First-principles data

compound, symmetry, system, method, mean Au 4f7/2 core-level shift due to screening [eV]
ZrAu3, Pmmn, element: Au, DFT (r2SCAN), -0.05